Calculated properties

## CuAu-ordered InGaP2 [P-4m2]
SevenNet-l3i5 (machine-learned potential) results
compression modulus: 62 GPa